{"formula": "O⁻ production by DEA to gas-phase SbO2Cl with SbOCl as the neutral fragment", "xc": "CCSD(T)//ωB97X-D3(BJ)", "remark": "not checked against measurements", "thermochemical threshold at 0 K [eV]": 0.90}
{"formula": "the gas-phase dissociative electron attachment e⁻ + AsCl2(SMe) → AsCl2⁻ + SMe", "xc": "r²SCAN-D4//ωB97X-D3(BJ)", "remark": "not checked against measurements; a ground state's spin is unsure", "thermochemical threshold at 0 K [eV]": 0.81}
{"formula": "the gas-phase dissociative electron attachment e⁻ + EtCpH → C6H7⁻ (SMILES [CH2]C1=CC=CC1) + CH3", "case": "parent molecule: 1-ethylcyclopentadiene", "xc": "CCSD(T)//ωB97X-D3(BJ)", "remark": "not checked against measurements", "thermochemical threshold at 0 K [eV]": 2.42}
{"formula": "gas-phase dissociative ionization e⁻ + SiH3(hmds) → SiH3⁺ + hmds + 2 e⁻", "case": "hmds: bis(trimethylsilyl)amido", "xc": "B2GP-PLYP-D3(BJ)//ωB97X-D3(BJ)", "remark": "not checked against measurements", "thermochemical threshold at 0 K [eV]": 12.65}
{"formula": "NH3⁺ + AlH3 + 2e⁻ fragmentation channel of gas-phase AlH3(NH3) under electron impact", "xc": "PBE0-D3(BJ)//ωB97X-D3(BJ)", "remark": "not checked against measurements", "thermochemical threshold at 0 K [eV]": 11.18}
{"formula": "F⁻ formation from gaseous GaOF by electron-induced ion-pair dissociation, leaving GaO⁺", "xc": "PBE0-D3(BJ)//ωB97X-D3(BJ)", "remark": "not checked against measurements", "thermochemical threshold at 0 K [eV]": 11.05}
{"formula": "the gas-phase dissociative ionization e⁻ + CrF → Cr + F⁺ + 2 e⁻", "xc": "r²SCAN-D4//ωB97X-D3(BJ)", "remark": "not checked against measurements", "thermochemical threshold at 0 K [eV]": 22.49}
{"formula": "gas-phase ion-pair formation e⁻ + AlCl2(OMe) → AlCl2⁻ + OCH3⁺ (rearranged) + e⁻", "xc": "r²SCAN-D4//ωB97X-D3(BJ)", "remark": "not checked against measurements", "thermochemical threshold at 0 K [eV]": 9.88}
{"formula": "gas-phase dissociative electron attachment e⁻ + As(OEt)2 → As(OEt)⁻ + OEt", "xc": "CCSD(T)//ωB97X-D3(BJ)", "remark": "not checked against measurements; a structure keeps a stray imaginary mode", "thermochemical threshold at 0 K [eV]": 2.19}
{"formula": "gas-phase SnH(NH2)⁺ production via e⁻ + SnH(NH2)2 → SnH(NH2)⁺ + NH2 + 2e⁻", "xc": "B2GP-PLYP-D3(BJ)//ωB97X-D3(BJ)", "remark": "not checked against measurements", "thermochemical threshold at 0 K [eV]": 10.00}
{"formula": "gas-phase dissociative ionization e⁻ + Si2H5(NiPr2) → SiH3SiHN(CH(CH3)2)2⁺ + H + 2 e⁻", "case": "parent molecule: (diisopropylamino)disilane", "xc": "r²SCAN-D4//ωB97X-D3(BJ)", "remark": "not checked against measurements", "thermochemical threshold at 0 K [eV]": 9.34}
{"formula": "gas-phase dissociative electron attachment e⁻ + Ru(OMe)3 → Ru(OMe)2 + OCH3⁻", "xc": "B2GP-PLYP-D3(BJ)//ωB97X-D3(BJ)", "remark": "not checked against measurements", "thermochemical threshold at 0 K [eV]": 1.41}
{"formula": "gas-phase electron-impact dissociative ionization BClI + e⁻ → Cl⁺ + BI + 2e⁻", "xc": "CCSD(T)//ωB97X-D3(BJ)", "remark": "not checked against measurements", "thermochemical threshold at 0 K [eV]": 16.45}
{"formula": "gas-phase dissociative electron attachment e⁻ + BMe2(OH) → BMe(OH)⁻ + CH3", "xc": "B2GP-PLYP-D3(BJ)//ωB97X-D3(BJ)", "remark": "not checked against measurements", "thermochemical threshold at 0 K [eV]": 4.25}
{"formula": "gas-phase dissociative ionization e⁻ + Sn(tBu)(NMe2)2 → Sn(NMe2)2 + tBu⁺ + 2 e⁻", "xc": "ωB97M-V//ωB97X-D3(BJ)", "remark": "not checked against measurements", "thermochemical threshold at 0 K [eV]": 7.20}
{"formula": "the gas-phase dissociative electron attachment e⁻ + AcOnBu → CH3CH2CH2CH2OCO⁻ + CH3", "case": "parent molecule: butyl acetate", "xc": "PBE0-D3(BJ)//ωB97X-D3(BJ)", "remark": "not checked against measurements", "thermochemical threshold at 0 K [eV]": 2.78}